Calculated properties

DD-PBE0 on HSE06 geometries predicts that interstitial titanium in Si (charge +2, spin 1, about C3v symmetry, nucleus: Si with 4 Si at 2.34 to 2.42 Å and 1 Ti at 2.51 Å, 2.51 Å from the atom with the most spin) has a net spin on the atom (in its Voronoi cell) of 0.058 electrons.